At the HSE06 hybrid DFT level, the (110) facet of Ca2Pd3 (Cmce, no. 64) (7.0 Å film) shows an electronic DOS in a window of about ±0.2 eV centered on the Fermi energy of 0.273 states/eV per atom.

According to r2SCAN+rVV10, Mo2VSe6 (Cm, no. 8) has a cell parameter a of 13.01 angstrom, a b of 3.312 angstrom and a lattice parameter c of 10.00 angstrom.

According to DFT (PBEsol), Ag substituting for Pt in Rh7Pt (Fm-3m) (1 in 4) has an energy of substitution of 1.23 eV.

At the MGGAC level, Sc5S7 (C2/m, no. 12) shows an electronic DOS in a window of about ±0.4 eV centered on the Fermi energy of 0.234 states/eV per atom.